Calculated properties

| formula | case | method | remark | harmonic wavenumber of the band's lowest mode [cm-1] | harmonic wavenumber of the band's highest mode [cm-1] |
|---|---|---|---|---|---|
| fully passivated Si(100)-2×1 with one NH₂ on each dimer atom along one side of the row and one H on each along the other | band of the bend of SiH bonded to three Si (mixed with the Si-N stretch of NH2 bonded to Si; 7 modes per cell) at the reacting site after the step N-H* + HfCl4 → N-HfCl3* + HCl, 1.2 nm² cell | r2SCAN+rVV10 | the product may have lower forms; less sure, as it couples to atoms that were held | 596 | 655 |
| amorphous SiO2 with 4.1 OH per nm² | band of the Si-O stretch of OH bonded to Si (mixed with the motion of the slab's own bonds; bend of OH bonded to Si; 6 modes per cell) at the reacting site before the step O-H* + O-MoCl4* → (O)2MoCl3* + HCl (earlier: MoCl5 binds at O-H and loses Cl as HCl), 1.5 nm² cell | r2SCAN+rVV10 | such values missed their lab check in r2SCAN+rVV10; one small patch, and a learned potential made the glass | 920 | 1014 |